Simulation summary

K2PuHfO6 (space group Fm-3m); r2SCAN+U; K 3p orbital occupancy per atom: 6.0; occupied K 3p band centre relative to the VBM: -12.06 eV; Pu 6d orbital occupancy per atom: 1.6; occupied Pu 6d band centre relative to the VBM: -3.55 eV; Pu 5f orbital occupancy per atom: 4.7; occupied Pu 5f band centre relative to the VBM: -2.36 eV
Sc₆AsP₂Te₃ (space group C2/m); r²SCAN; P 3p orbital occupancy per atom: 4.1; normalized first moment of the occupied P 3p projected density of states about E_F: -3.57 eV; Te 5s orbital occupancy per atom: 1.7; normalized first moment of the occupied Te 5s projected density of states about E_F: -12.27 eV; Te 5p orbital occupancy per atom: 4.7; normalized first moment of the occupied Te 5p projected density of states about E_F: -3.88 eV
La-Co-Zn compound La₁₂Co₅Zn (space group Immm); r²SCAN; Zn 3d orbital occupancy per atom: 10; normalized first moment of the occupied Zn 3d projected density of states about E_F: -6.90 eV
vanadium chromium boride (VCrB₄) (space group P6/mmm); r²SCAN; V 3d orbital occupancy per atom: 3.9; normalized first moment of the occupied V 3d projected density of states about E_F: -3.20 eV; Cr 3d orbital occupancy per atom: 5.0; normalized first moment of the occupied Cr 3d projected density of states about E_F: -2.54 eV; B 2p orbital occupancy per atom: 2.6; normalized first moment of the occupied B 2p projected density of states about E_F: -5.90 eV
yttrium nickel palladium germanide (YNiPdGe₂) (space group I-4m2); r²SCAN; Y 4d orbital occupancy per atom: 2.0; normalized first moment of the occupied Y 4d projected density of states about E_F: -2.60 eV; Ni 3d orbital occupancy per atom: 8.9; normalized first moment of the occupied Ni 3d projected density of states about E_F: -1.80 eV; Pd 4d orbital occupancy per atom: 9.3; normalized first moment of the occupied Pd 4d projected density of states about E_F: -3.93 eV
Ac₂NCl₃ (space group Ibam); r2SCAN+rVV10; Ac 6d orbital occupancy per atom: 1.4; occupied Ac 6d band centre relative to the VBM: -2.27 eV; Ac 5f orbital occupancy per atom: 0.4; occupied Ac 5f band centre relative to the VBM: -1.94 eV; N 2p orbital occupancy per atom: 3.8; occupied N 2p band centre relative to the VBM: -0.40 eV
manganese iron antimonide (Mn₄Fe₂Sb₃) (space group P-4m2); r²SCAN; Sb 5p orbital occupancy per atom: 4.1; normalized first moment of the occupied Sb 5p projected density of states about E_F: -3.92 eV
Mg-Pd-Au compound Mg₂Pd₆Au (space group P4₂/mnm); r²SCAN; Pd 4d orbital occupancy per atom: 9.5; normalized first moment of the occupied Pd 4d projected density of states about E_F: -2.40 eV; Au 5d orbital occupancy per atom: 9.7; normalized first moment of the occupied Au 5d projected density of states about E_F: -4.51 eV
cesium indium phosphide (CsInP) (space group C2/m); r2SCAN+rVV10; Cs 5p orbital occupancy per atom: 5.9; occupied Cs 5p band centre relative to the VBM: -9.77 eV; In 5s orbital occupancy per atom: 1.1; occupied In 5s band centre relative to the VBM: -5.60 eV; In 5p orbital occupancy per atom: 1.9; P 3p orbital occupancy per atom: 4.1
Ca₄AcO(BO₃)₃ (space group Cm); r²SCAN; O 2p orbital occupancy per atom: 5.1; occupied O 2p band centre relative to the VBM: -2.34 eV
Rh-Cu-Ga compound Rh₃CuGa₂ (space group P-3m1); r²SCAN; Ga 4p orbital occupancy per atom: 2.1; normalized first moment of the occupied Ga 4p projected density of states about E_F: -4.01 eV
calcium iridium silicide (Ca₃Ir₂Si₃) (space group Pnma); r²SCAN; Ir 5d orbital occupancy per atom: 8.2; normalized first moment of the occupied Ir 5d projected density of states about E_F: -3.42 eV; Si 3p orbital occupancy per atom: 3.3; normalized first moment of the occupied Si 3p projected density of states about E_F: -3.06 eV
Pd15AuSn4 (space group P4/mmm); r²SCAN; Pd 4d orbital occupancy per atom: 9.4; normalized first moment of the occupied Pd 4d projected density of states about E_F: -2.62 eV; Au 5d orbital occupancy per atom: 9.7; normalized first moment of the occupied Au 5d projected density of states about E_F: -4.04 eV; Sn 5s orbital occupancy per atom: 1.4; normalized first moment of the occupied Sn 5s projected density of states about E_F: -7.71 eV
sodium thallium actinium telluride (NaTlAc₂Te₄) (space group P2/m); r2SCAN+rVV10; Te 5s orbital occupancy per atom: 1.7; occupied Te 5s band centre relative to the VBM: -10.21 eV; Te 5p orbital occupancy per atom: 4.6; occupied Te 5p band centre relative to the VBM: -1.80 eV
Sc-Pd-Ga compound Sc₂PdGa₂ (space group C2/m); r²SCAN; Ga 4p orbital occupancy per atom: 2.6; normalized first moment of the occupied Ga 4p projected density of states about E_F: -2.31 eV
Ba₃Pd₆Sb₂As (space group P-3m1); r2SCAN+rVV10; Sb 5p orbital occupancy per atom: 4.1; normalized first moment of the occupied Sb 5p projected density of states about E_F: -2.27 eV; As 4s orbital occupancy per atom: 1.5; normalized first moment of the occupied As 4s projected density of states about E_F: -12.27 eV; As 4p orbital occupancy per atom: 3.7; normalized first moment of the occupied As 4p projected density of states about E_F: -4.22 eV
Ni₂InSe₂S (space group Cc); r²SCAN; Ni 3d orbital occupancy per atom: 8.6; normalized first moment of the occupied Ni 3d projected density of states about E_F: -2.49 eV; In 5s orbital occupancy per atom: 1.1; normalized first moment of the occupied In 5s projected density of states about E_F: -6.93 eV; In 5p orbital occupancy per atom: 1.6; Se 4p orbital occupancy per atom: 4.6
LaCeGeI₂ (space group P3m1); r2SCAN+rVV10; Ge 4s orbital occupancy per atom: 1.4; occupied Ge 4s band centre relative to the VBM: -7.23 eV; Ge 4p orbital occupancy per atom: 3.1; occupied Ge 4p band centre relative to the VBM: -0.93 eV; I 5p orbital occupancy per atom: 5.2; occupied I 5p band centre relative to the VBM: -3.47 eV
cerium iridium germanide (CeIrGe) (space group Pnma); r²SCAN; Ce 5d orbital occupancy per atom: 2.4; normalized first moment of the occupied Ce 5d projected density of states about E_F: -2.80 eV; Ce 4f orbital occupancy per atom: 1.1; normalized first moment of the occupied Ce 4f projected density of states about E_F: -0.70 eV; Ir 5d orbital occupancy per atom: 7.9; normalized first moment of the occupied Ir 5d projected density of states about E_F: -2.77 eV
Ca-Mg-Au compound CaMgAu₄ (space group P6/mmm); r²SCAN; Au 5d orbital occupancy per atom: 9.8; normalized first moment of the occupied Au 5d projected density of states about E_F: -4.44 eV
Mg-Ti-Cu-In compound MgTiCuIn (space group P4mm); r²SCAN; Ti 3d orbital occupancy per atom: 3.0; normalized first moment of the occupied Ti 3d projected density of states about E_F: -1.60 eV; Cu 3d orbital occupancy per atom: 9.7; normalized first moment of the occupied Cu 3d projected density of states about E_F: -3.43 eV; In 5s orbital occupancy per atom: 1.2; normalized first moment of the occupied In 5s projected density of states about E_F: -6.06 eV
C10H17NO (space group P-1); r2SCAN+rVV10; C 2p orbital occupancy per atom: 2.9; occupied C 2p band centre relative to the VBM: -4.48 eV; H 1s orbital occupancy per atom: 0.7; occupied H 1s band centre relative to the VBM: -4.76 eV; O 2p orbital occupancy per atom: 4.5; occupied O 2p band centre relative to the VBM: -4.58 eV
cesium silver yttrium fluoride (Cs₃Ag₂YF₉) (space group P-3m1); r²SCAN; F 2p orbital occupancy per atom: 5.7; normalized first moment of the occupied F 2p projected density of states about E_F: -3.90 eV
Ho-Ni-Ga compound Ho₄NiGa₁₂ (space group Im-3m); r²SCAN; Ho 5d orbital occupancy per atom: 2.4; normalized first moment of the occupied Ho 5d projected density of states about E_F: -2.93 eV; Ni 3d orbital occupancy per atom: 8.9; normalized first moment of the occupied Ni 3d projected density of states about E_F: -2.39 eV; Ga 4s orbital occupancy per atom: 1.1; normalized first moment of the occupied Ga 4s projected density of states about E_F: -6.49 eV